Calculated properties

Q: What does vdW-DF-cx give for the (10-10) trigonal SnPb5S4Se2 surface [P-3m1, no. 164] (10.9 Å film)?
A: The calculated electronic band gap is 0.71 eV.

Q: What does optB86b-vdW give for the (010) orthorhombic CdPb2Se2Te surface [Immm, no. 71] (12.1 Å film)?
A: The calculated electronic band gap is 0.24 eV.

Task: estimate the HISS result for the (11-20) surface of CdInAsS [R3m] (10.6 Å film).
Answer: calculated electronic band gap 2.05 eV

Q: What does DFT-HSE06 give for AuSnBi2 [Pmmn]?
A: The calculated electronic band gap is 0.00 eV.

Task: estimate the DFT-r2SCAN result for the (100) tetragonal Au4Pd3Y surface [I4/mmm, no. 139] (8.1 Å film).
Answer: calculated electronic band gap 0.00 eV

Q: What does DFT-r2SCAN give for tetragonal PbCl2F [I4/mmm, no. 139]?
A: The calculated electronic band gap is 0.93 eV.

Q: What does HSEsol give for the (010) surface of Pb5S2SeTe2 [Imm2] (6.2 Å film)?
A: The calculated electronic band gap is 1.73 eV.

Q: What does HISS give for the (100) surface of Nb3MoCN2 [Immm] (10.9 Å film)?
A: The calculated electronic band gap is 0.00 eV.

Q: What does HISS give for rhombohedral AgAuPt2Sc4 [R-3m, no. 166]?
A: The calculated electronic band gap is 0.00 eV.

Q: What does DFT-HSE06 give for the (110) tetragonal Sc5Sb4S surface [I4/mmm, no. 139] (8.6 Å film)?
A: The calculated electronic band gap is 0.00 eV.

Task: estimate the DFT-r2SCAN result for the (110) orthorhombic PtCoW surface [Imm2, no. 44] (10.9 Å film).
Answer: calculated electronic band gap 0.00 eV

Q: What does DFT-r2SCAN give for orthorhombic strontium selenate [Cmcm, no. 63]?
A: The calculated electronic band gap is 4.68 eV.

Task: estimate the DFT-HSE06 result for the (10-10) hexagonal Al3FeZr3Si2 surface [P-62m, no. 189] (22.8 Å film).
Answer: calculated electronic band gap 0.00 eV

Task: estimate the DFT-PBEsol result for Mg2Hg2ZnCd3S8 [Pm] (remark: doubtful: it relaxed to a cell whose proportions differ from the given one's by over 8%).
Answer: calculated electronic band gap 0.85 eV

Task: estimate the PBEsol+D3(BJ) result for the (100) surface of Ba2CdAsBi [Cmc21] (9.4 Å film).
Answer: calculated electronic band gap 0.30 eV

Q: What does DFT-r2SCAN give for the (010) orthorhombic SnRh6Mg5 surface [Cmmm, no. 65] (6.6 Å film)?
A: The calculated electronic band gap is 0.00 eV.

Q: What does vdW-DF3-opt2 give for the (001) orthorhombic bismuth indate surface [Pnma, no. 62] (11.2 Å film)?
A: The calculated electronic band gap is 2.29 eV.

Q: What does HSE12 give for orthorhombic Ni3GeSe4 [Amm2, no. 38]?
A: The calculated electronic band gap is 0.00 eV.

Task: estimate the DFT-HSE06 result for the (010) monoclinic ZrMg2O4 surface [C2/m, no. 12] (5.0 Å film).
Answer: calculated electronic band gap 2.19 eV

Q: What does DFT-HSE06 give for orthorhombic GaNi4Fe2Mn [Amm2, no. 38]?
A: The calculated electronic band gap is 0.00 eV.

Q: What does DFT-HSE06 give for Ge2SnTe4 [C2/m]?
A: The calculated electronic band gap is 0.00 eV.

Q: What does HSEsol give for the (110) tetragonal Pd2Pt3 surface [I4/mmm, no. 139] (3.9 Å film)?
A: The calculated electronic band gap is 0.00 eV.

Q: What does DFT-HSE06 give for the (100) monoclinic SnPt2Sr2 surface [C2/c, no. 15] (9.8 Å film)?
A: The calculated electronic band gap is 0.00 eV.

Task: estimate the DFT-r2SCAN result for Fe4SiGe3 [Im-3m].
Answer: calculated electronic band gap 0.00 eV

Task: estimate the vdW-DF-C09 result for monoclinic Sn5Ti3O16 [C2, no. 5].
Answer: calculated electronic band gap 2.75 eV

Q: What does AM05 give for orthorhombic NiLa3 [Pnma, no. 62]?
A: The calculated electronic band gap is 0.00 eV.

Q: What does DFT-HSE06 give for monoclinic Hf2LiN3 [C2/m, no. 12]?
A: The calculated electronic band gap is 2.91 eV.

Q: What does HISS+SOC give for the (100) tetragonal SnNbTa surface [I4mm, no. 107] (7.0 Å film)?
A: The calculated electronic band gap is 0.00 eV.

Task: estimate the GW (G₀W₀@r2SCAN) result for Mo3WSe8 [Imm2].
Answer: calculated electronic band gap 1.24 eV

Q: What does optB86b-vdW give for the (110) tetragonal Mg2SeTe surface [I-42d, no. 122] (17.5 Å film)?
A: The calculated electronic band gap is 2.45 eV.

Task: estimate the v2-sregTM result for RhCoNiAl3 [P3m1].
Answer: calculated electronic band gap 0.00 eV

Q: What does DFT-PBEsol give for orthorhombic Hg2Cd2SrBa [Imm2, no. 44]?
A: The calculated electronic band gap is 0.00 eV.